Computed values

Compound; Space group; Method; Formation energy [eV/atom]; measured
Li2TeO3; C2/c, monoclinic; r2SCAN+D4; -1.80; -
Cu3Ni4HfV16O48; C2, monoclinic; HSE06; -2.22; -
Sr8Ca15ScSb16; Cm, monoclinic; HSEsol; -1.16; -
rhombohedral BaTiO3; -; r2SCAN; -3.42; BaTiO3 (P4mm): formation enthalpy -1659.8 kJ/mol (298 K)
Ir4Zn3Si; I4/mmm, tetragonal; r2SCAN; -0.41; -
Dy3Ag3Sb4; I-43d, cubic; r2SCAN; -0.72; -
CeHf7O16; P-1, triclinic; r2SCAN; -3.76; -
Ag8GaAl7Te16; I-4, tetragonal; HSEsol; -0.45; -